Simulation summary

Within DFT-r2SCAN, a (101̄1) slab of rhombohedral rubidium cadmium phosphide (RbCd₄P₃) [R3̄m] is found to have a γ_surf of 0.46 J m-2. tetragonal thallium vanadium fluoride (Tl₂VF₄) [I4/mmm] was studied in DFT-HSE06, where its calculated lowest direct bandgap equals 1.55 eV. Within DFT-r2SCAN, the (31̄2̄1) rhombohedral Nb-Mo-Al-Sn compound Nb₃Mo₃AlSn surface [R3] is found to have a γ_surf of 2.48 J m-2. Within r2SCAN with the gap of HSE06, with independent particles, tetragonal AgAl₃As₂Te₂ [P4̄m2] is found to have a 365 nm k value of the film of 0.41 and a refractive index n of the film at 365 nm of 3.78. orthorhombic SmScO₃ (samarium scandate) [Pnma] was studied in DFT-r2SCAN, where its average sound velocity vm equals 4.17 km s⁻¹, its highest acoustic velocity v_max over all propagation directions equals 7.08 km s⁻¹, its slowest speed of sound in any crystal direction equals 3.56 km s⁻¹, its acoustic impedance Z (polycrystal) equals 43.5 MRayl and its minimum lattice thermal conductivity at 300 K (Cahill model) equals 1.20 W/(m·K). orthorhombic Dy₂TeSe₂ [Immm] was studied in DFT-HSE06, where its enthalpy of formation equals -1.97 eV/atom. Within DFT-r2SCAN, hexagonal Tb-Pd-In compound TbPdIn [P6̄2m] is found to have a cell volume per atom of 21.8 Å³/atom. Within DFT-r2SCAN, Zr4NiZn [P4/mcc] is found to have an enthalpy of formation of -0.24 eV/atom. hexagonal zirconium aluminum carbide (Zr₅Al₃C) [P6₃/mcm] was studied in DFT-r2SCAN, where its second-largest principal plasma energy ħω_p as a fraction of the largest equals 0.39, its integrated solar absorptance A_sol of an optically flat surface equals 44 %, its light transmittance τv of a layer of thickness 10 nm under daylight illumination equals 24 %, its localized surface plasmon resonance quality factor −ε1/ε2 at 633 nm equals 0.05, its R at 633 nm equals 54 % and its absolute reflectance anisotropy between polarizations at 633 nm equals 6 points. tetragonal Ba₂Fe₂As₄O₁₁ [I4/mcm] was studied in r2SCAN+U, where its incompressibility equals 65 GPa. Within r2SCAN+U, monoclinic copper gold ruthenium oxide (CuAu₂RuO₄) [P2/m] is found to have an enthalpy of formation of -0.69 eV/atom. Within DFT-r2SCAN, a (001) slab of orthorhombic calcium thulium niobium oxide (Ca₂TmNbO₆) [Imm2] (remark: perhaps lowered by a distortion) is found to have a γ_surf of 1.83 J m-2. tetragonal TbVO₄ (terbium vanadate) [I4₁/amd] was studied in DFT-r2SCAN, where its largest eigenvalue of κ_lat (r2SCAN, phonon BTE, T = 300 K) equals 10.03 W/(m·K). Within r2SCAN+rVV10, the (010) orthorhombic magnesium germanium nitride surface is found to have a γ_surf of 2.06 J m-2. tetragonal barium palladium phosphide (BaPd₂P₂) [I4/mmm] was studied in DFT-r2SCAN, where its enthalpy of formation equals -0.82 eV/atom. Within r2SCAN+rVV10, CaSn4Te5 [R-3m] (temperature: 300) is found to have a largest eigenvalue of κ_lat (r2SCAN, phonon BTE, T = 300 K) of 1.12 W/(m·K), an isotopically pure average lattice thermal conductivity at 300 K (r2SCAN, BTE) of 1.07 W/(m·K), a Γ_4ph/Γ_total of heat-carrying phonons at 300 K (r2SCAN, BTE) of 24.4 %, a phonon mean free path at 50% cumulative lattice thermal conductivity at 300 K (BTE, r2SCAN) of 3.4 nm, a lattice contribution to the thermal conductivity along a at 300 K (Boltzmann transport, r2SCAN functional) of 1.12 W/(m·K) and a phonon thermal conductivity along b at 300 K from r²SCAN Boltzmann transport calculations of 1.12 W/(m·K). Within r2SCAN+rVV10, the (116) surface of Li2ZnSnTe4 [I-42m] is found to have a γ_surf of 0.47 J m-2. Within Meep, on r2SCAN with the gap of HSE06, rock salt lanthanum nitride [Fm3̄m] is found to have an ER of the wire-grid polarizer (WGP) at 365 nm of 8.8 dB and a transmittance of the wire-grid polariser at a wavelength of 365 nm of 78 %. Within DFT-r2SCAN, rhombohedral Sc-Mg-Au compound Sc₃MgAu₄ [R3̄m] is found to have a magnetic moment per atom of 0.00 μB/atom. Zn3MnS4 [I-42m] was studied in r2SCAN, with HSE06's ε∞, where its static dielectric constant ε0 equals 8.1. orthorhombic Ca₂OSe [Pmmn] was studied in DFT-HSE06, where its enthalpy of formation equals -2.56 eV/atom. orthorhombic nickel palladium silicide (NiPdSi₂) [Pmc2₁] was studied in r2SCAN+rVV10, where its spectral bandwidth of optical hyperbolicity equals 0.00 eV, its CIE 1976 a,b chroma equals 1, its CIELAB lightness equals 75, its a* equals -1, its CIE b* equals -1 and its minimum plasma energy over polarizations equals 4.29 eV. rhombohedral Y-Ag-Zn compound Y₄AgZn₃ [R3̄m] was studied in r2SCAN+rVV10, where its enthalpy of formation equals -0.36 eV/atom. A (311) slab of cubic gold antimonide (AuSb) [Fm3̄m] was studied in DFT-r2SCAN, where its vacuum work function equals 4.61 eV.